Computed values

## amorphous InGaZnO4 with 6.9 OH per nm², N atom (in C6H16N2Zr; bonded to 2 C and Zr; one of 2 alike) of the adsorbed product of the step O-H* + O-Zr(NEtMe)3* → (O)2Zr(NEtMe)2* + HNEtMe (earlier: Zr(NEtMe)4 binds at O-H and loses NEtMe as HNEtMe), coverage 0.86 per nm²
r2SCAN on r2SCAN+rVV10 geometries results
remark: one small patch, and a learned potential made the glass; the surface is metastable, as it has a lower form; the product may have lower forms
N Bader charge (ground state): -1.35 e
Bader charge of N with the core hole (hole charge included): -1.22 e
Bader electron gain ΔN of the adsorbate in response to core ionization (overestimates the transferred charge): 0.18
range of initial-state N 1s core-level shifts among like atoms (max − min): 0.05 eV

## adsorbate-free β-Si$_{3}$N$_{4}$(0001), surface N atom (bonded to 2 Si, and to Si of the adsorbate; 0.2 Å below the adsorbate-free surface's top heavy atom) beside reacted SiMe3(NHSiMe3) (split into C5H16NSi2 (on N and Si) and CH3 (on Si)), coverage 0.67 per nm²
r2SCAN on r2SCAN+rVV10 geometries results
remark: the surface is metastable, as it has a lower form; other products may be lower
N Bader charge (ground state): -2.31 e
Bader charge of N with the core hole (hole charge included): -1.72 e

## distorted cubic TaN(100) without adsorbates, surface N atom (bonded to 5 Ta, and to Hf of the adsorbate; 0.5 Å below the adsorbate-free surface's top heavy atom) beside intact adsorbed HfI4, coverage 0.65 per nm²
r2SCAN on r2SCAN+rVV10 geometries results
remark: the thin slab distorts; the surface is metastable, as it has a lower form
N Bader charge (ground state): -1.84 e
Bader charge of N with the core hole (hole charge included): -1.50 e

## 4H-carborundum, N–N defect pair ($\mathrm{N_{i}}$–$\mathrm{N_{i}}$), 4H polytype, charge -2, on the C site with 4 Si at 1.88 to 1.90 Å, atom: N with 1 C at 1.44 Å and 2 Si at 1.67 to 1.75 Å, part of the defect
DFT-r2SCAN results
net Bader charge on N in the ground state: -1.93 e

## Mo(110), with half a layer of O in threefold hollows (2×1), N atom (in C3H8N; bonded to 2 C, and to 2 Mo of the surface) of reacted Hf(NEtMe)4 (split into C9H24HfN3 (on Mo and O) and C3H8N (on Mo)), coverage 0.55 per nm²
r2SCAN on r2SCAN+rVV10 geometries results
remark: other products may be lower
N Bader charge (ground state): -1.18 e
Bader charge of N with the core hole (hole charge included): -1.18 e
Bader electron gain ΔN of the adsorbate in response to core ionization (overestimates the transferred charge): 0.61

## aluminium nitride, vacancy–Ge defect pair ($\mathrm{V_{N}}$–$\mathrm{Ge_{Al}}$), charge -2
DFT-r2SCAN results
net Bader charge of one nitrogen atom located 2.0 Å from the centre of the defect: -2.19 e
net Bader charge of one nitrogen atom located 2.3 Å from the centre of the defect: -2.27 e
net Bader charge of one nitrogen atom located 2.6 Å from the centre of the defect: -2.33 e
⟨q$_{Bader}$⟩ over 3 Al atoms at 2.7 Å from the defect centre: 2.29 e
net Bader charge of one aluminum atom located 2.9 Å from the centre of the defect: 2.42 e
⟨q$_{Bader}$⟩ over 3 Al atoms at 3.1 Å from the defect centre: 2.41 e

## Si$_{0.5}$Ge$_{0.5}$(100)-p(2×2) (clean, asymmetric-dimer model), N atom (in C6H18N3Sn; bonded to 2 C and Sn; one of 2 alike) of reacted Sn(NMe2)4 (split into C6H18N3Sn (on Ge and Si) and C2H6N (on Si)), coverage 0.82 per nm²
r2SCAN on r2SCAN+rVV10 geometries results
remark: one random arrangement of the alloy; other products may be lower
N Bader charge (ground state): -1.30 e
Bader charge of N with the core hole (hole charge included): -1.21 e
Bader electron gain ΔN of the adsorbate in response to core ionization (overestimates the transferred charge): 0.32

## monoclinic HfO$_{2}$(001) after amination, with bridge-bonded NH$_{2}$ at 3.8 nm⁻² and bridge-bonded OH at 3.8 nm⁻², N atom (in F2N; bonded to 2 F, and to N of the surface) of reacted NF3 (split into F2N (on N) and F (on Hf)), coverage 0.95 per nm²
r2SCAN on r2SCAN+rVV10 geometries results
remark: the surface is metastable, as it has a lower form; other products may be lower
N Bader charge (ground state): 0.57 e